Task: estimate the rev-vdW-DF2 result for the reaction Ru(chd)(CO)2* → Ru(chd)(CO)* + CO* on Al/Ru-terminated RuAl(110) (chd: 1,3-cyclohexadiene) (remark: this method puts whole depositions too far uphill).
Answer: ΔE$_{rxn}$ (species adsorbed separately) -0.26 eV

Q: What does PBE0-D3(BJ)//ωB97X-D3(BJ) give for the gas-phase ligand exchange CoCp2 + Al(CH3)3 → Co(CH3)Cp + Al(CH3)2Cp (remark: not checked against measurements)?
A: The molar reaction enthalpy Δ$_{r}$H at T = 298 K is 91.5 kJ/mol.

Task: estimate the HSE result for a defect pair of a Mg dopant on a Hf site and a W dopant on a Hf site in ordered Hf$_{0.5}$Zr$_{0.5}$O$_{2}$ in Pc, no. 7 (polar orthorhombic phase, Hf and Zr in alternate (001) planes, charge +1, spin 1/2, about C1 symmetry, nucleus: O with 2 Zr at 2.04 to 2.12 Å and 1 Hf at 2.16 Å, 2.8 Å from the atom with the most spin).
Answer: p-projected spin magnetization within the atom's PAW sphere 0.021 electrons

Task: estimate the r²SCAN result for Ru diffusing by the vacancy mechanism in OsAl in Pm$\bar{3}$m, no. 221 (substituting for Os, as a complex with a vacant Os site).
Answer: Bader atomic charge of ruthenium in the transition-state configuration -1.85 e, magnetic moment of Ru at the transition state 0 Bohr magnetons, V$_{rel}$ (saddle point) 1.6 Å^3, shortest Ru–Al separation in the transition-state geometry 2.58 Å and shortest Ru–Os separation in the transition-state geometry 2.91 Å